Calculated properties

Al7SnTe2Se2S4 (Cm), far pair / PBE+D3(BJ) / shortest distance between the two Sn atoms: 4.331 Å